DFT (r2SCAN) predicts that GaV6Ge in #200 (remark: the magnetic order is undecided) has a magnetization M of 0.00 μB/atom.
r2SCANh predicts that HfGeTe3 in Pnma has a magnetization M of 0.00 μB/atom.
DFT (r2SCAN) gives Pd2CaSi2 in #139 a magnetization M of 0.00 μB/atom.
DFT (r2SCAN) predicts that Ir3Si2 in #187 has a magnetization M of 0.00 μB/atom.
rev-vdW-DF2 predicts that terbium oxyhydroxide in #11 (remark: 4f moments left out) has a magnetization M of 0.00 μB/atom.
DFT (r2SCAN) predicts that rubidium dichromate in #15 has a magnetization M of 0.00 μB/atom.
DFT (r2SCAN) gives InCu2Pd8 in #12 a magnetization M of 0.00 μB/atom.
DFT-PBEsol predicts that Ta3Al2N in P4132 has a magnetization M of 0.00 μB/atom.